Computed values

Formula & Symmetry & System & Theory & Theoretical smallest direct gap [eV] & measured \\
\hline
Mg$_3$SeTe$_2$ & P3m1 & - & HSE06@PBE & 2.576 & - \\
GaInO$_3$ & R3c & - & GGA-PBE & 1.518 & GaInO3 (β-Ga2O3 type, C2/m): band gap = 3.3 eV (approximate) \\
Cu2O & Pn-3m & at 4 GPa & LDA & 0.610 & Cu2O (cuprite, Pn-3m) at ambient pressure: band gap = 2.0 eV \\
Cd$_2$OS & P3m1 & under biaxial strain of +3.6% in the (0001) plane & HSE & 0.869 & - \\